Calculated properties

At the SG4 level, TaKSe2 (P63/mmc, no. 194) shows an energy of formation of -0.94 eV/atom.

According to r²SCAN, BaSiF6 (R-3, no. 148) (remark: doubtful) has a hole mass (harmonic mean over directions) of 3.143 m_e.

At the evGW0@r2SCAN level, C12H16NiO2S8 (P-1, no. 2) shows a computed smallest direct gap of 1.985 eV.

According to PET-OMat-S (machine-learned potential), Al3Ga2AsSb4 (Cm, no. 8) has a shear modulus (Hill average) of 29.82 GPa, a Young's modulus (Hill average) of 74.32 GPa, a Poisson's ratio (Hill average) of 0.246, a Vickers hardness (empirical estimate) of 4.502 GPa, a longitudinal speed of sound in a polycrystal of 4.432 km/s and a transverse speed of sound in a polycrystal of 2.571 km/s.

According to r²SCAN, BiCaO3 (R-3, no. 148) has an onset of strong absorption (10 per μm) of 1.573 eV, a reflectance at 589 nm of 23.27 %, a refractive index at 589 nm of 1.879, an extinction coefficient at 589 nm of 1.228, a refractive index at 193 nm of 2.046 and an extinction coefficient at 193 nm of 1.387.

According to GGA-PBEsol, Na3Mn2BiO6 (C2/m) (at 15 GPa) has a computed smallest direct gap of 0.953 eV.

At the MACE-MPA-0 (machine-learned potential) level, Cu6SrF8 (R-3, no. 148) shows a volume of 13.0 Å³/atom.

At the r²SCAN level, InScY6N8 (P2/m, no. 10) shows a mean distance from the In site to its 6 nearest neighbours of 2.399 Å.